Simulation summary

We ran DFT-PBEsol on interstitial F at the coincidence interface of Si-terminated CoSi2(111) with Ru(0001) (one solute atom per 0.86 nm², matched at 7:13 surface cells, rotated by 5.2°, Ru strained by 2% and 2%) (remark: not checked against measurements; an idealized interface, with no sites tried inside the Ru) and found that its segregation energy from its most stable form, which pushes one Co off its site into an interstice, in bulk CoSi2 (negative if bound) (most stable site) is -0.34 eV. We ran DFT-HSE06 on an O vacancy holding one H (charge 0; as H on metal; the missing O was bonded to 3 In; nearest metals In at 2.0 Å, In at 2.0 Å, In at 2.3 Å, Zn at 2.8 Å and Zn at 3.0 Å) in a-InGaZnO (In:Ga:Zn = 4:2:3) (remark: not checked against measurements; a learned potential made the glass; a separate and much higher structure than the next lower charge's; it may ionize in a larger cell) and found that its energy relative to the average of the states with one more and one fewer electron (positive means this form is never stable) is 1.72 eV. When an O vacancy in amorphous In-Y oxide (In:Y = 5:1) (mean over sites) is calculated with DD-PBE0 + transition-state theory with r2SCAN prefactors (remark: a learned potential made the glass; not checked against measurements; only 6 of 12 sites gave a value; in r2SCAN it would probably ionise first at most sites; a larger cell would probably lower r2SCAN's barrier at most sites), the log10 of the vacancy hop rate (s⁻¹), lowest-barrier hop, charge state 0, 100 °C is -4.0, the log10 of the vacancy hop rate (s⁻¹), lowest-barrier hop, charge state 0, 250 °C is 0.9 and the log10 of the vacancy hop rate (s⁻¹), lowest-barrier hop, charge state 0, 400 °C is 3.7. When Rh_Ga in monoclinic InGaZnO4 (space group P2/m) (Ga and Zn ordered in rows, charge -1, spin 1/2, about Cs symmetry, nucleus: O with 2 Zn at 1.92 Å, 1 Ga at 1.96 Å and 1 Rh at 2.25 Å, 2.25 Å from the atom with the most spin) is calculated with DD-PBE0 on HSE06 geometries, the isotropic ¹⁷O hyperfine constant A_iso is -71.7 MHz, the anisotropic ¹⁷O hyperfine coupling constant b (A∥ = a + 2b) is -14.3 MHz, the eQV_zz/h at the ¹⁷O nucleus is -0.64 MHz and the local spin population from Voronoi analysis is 0.088 electrons. When a freestanding anatase (I41/amd) TiO2 (101) slab with 4 cation layers (2×1 slab, both faces treated alike, 1 × (2 N substituting 3 O) per face, per 39 Å² cell) is calculated with r2SCAN on r2SCAN+rVV10 geometries (remark: not checked against measurements; these methods wrongly put other TiO2 phases below rutile), the E_rel (ref. bulk P42/mnm rutile + free NH3 + free H2O, T = 0 K) is 789.6 meV per cation and the E_bulk(parent crystal) − E_bulk(rutile, P42/mnm) is -42.5 meV per cation. We ran PBEsol on r2SCAN geometries on amorphous Ta75Si25 with one Ta atom replaced by Be (unweighted average over sites) (remark: not checked against measurements; a learned potential made the glass; sites were chosen for an easy hop of the host's atom) and found that its E_b(solute–V_Ta), neighbouring pair, positive for attraction is -0.06 eV, its activation barrier for a jump into an adjacent vacant Ta site is 0.52 eV and its vacancy-hop activation energy relative to Ta self-diffusion (migration barrier difference minus binding energy) is 0.18 eV. We ran LAK on r2SCAN geometries on an O atom (bonded to 3 In; 3.36 Å from the defect) at an O vacancy holding one H (charge +1; as H on metal; the missing O was bonded to 3 In; nearest metals In at 1.9 Å, In at 2.1 Å, In at 2.3 Å, In at 3.1 Å and Ga at 3.3 Å) in a-InGaZnO (In:Ga:Zn = 2:1:1) (remark: such values missed their lab check; a learned potential made the glass) and found that its NQCC C_Q for ¹⁷O is 3.24 MHz. When Bi diffusing by the vacancy mechanism in cubic Mo (space group Im-3m) (substitutional on the Mo site, paired with V_Mo) is calculated with PBEsol on r2SCAN geometries (remark: not checked against measurements), the migration barrier in all three dimensions is 1.85 eV, the peak energy of the highest impurity–vacancy exchange step, measured from the most strongly bound impurity–vacancy pair is 0.33 eV and the solute–vacancy binding energy (positive = attractive) is 0.95 eV. When splitting of Si(CH3)2(OH)–OSi(OH)3 (a cluster mimicking low-k organosilica) at the Si–O bond by HF2⁻ under aqueous conditions (3 additional explicit H₂O, etchant at 1 mol L⁻¹, associative reaction path) is calculated with ωB97M-V/SMD//B3LYP-D4 (remark: this method missed its lab check; no saddle was found, so a constrained structure stands in for it), the ΔG‡ of the second TS (Si–O scission with H transfer, 25 °C) measured from the separated reactants is 74.5 kJ mol⁻¹. We ran DFT-r2SCAN on the Si_2Ge≡Ge• dangling bond with added Cl, near the SiO2/relaxed Si0.5Ge0.5(001) interface (1.4 angstroms inside the Si0.5Ge0.5 from interface 1) (remark: one site in one model; shallow levels aren't counted; a lower structure may be missing) and found that its stable charge from the valence band maximum to the conduction band minimum of Si0.5Ge0.5 is 0.00 e. When Sn/Cu(111) (single adatom, B step, triangular microfacet) is calculated with transition-state theory on r2SCAN+rVV10 (remark: this method missed its lab check on barriers), the jump rate per path parallel to the step at its foot, 25 °C is 1.6e+07 s⁻¹, the jump rate per path parallel to the step at its foot, 100 °C is 1.6e+08 s⁻¹, the jump rate per path parallel to the step at its foot, 250 °C is 2.3e+09 s⁻¹ and the jump rate per path parallel to the step at its foot, 400 °C is 9.9e+09 s⁻¹. When the first transition state in the aqueous cleavage of the Si-O bond of SiH2(SiH3)-OH (a cluster model of silicon) by water (3 further explicit waters, in pure water, associative path; at this point: Si-O forms and 2 H transfers) is calculated with ωB97M-V/SMD//B3LYP-D4, the Wiberg index of the scissile Si–O bond to the leaving group is 0.62, the IAO partial charge of the central Si is 0.94 e, the net atomic charge of the leaving O from IAO population analysis is -0.88 e and the WBI of the forming Si–O bond is 0.44.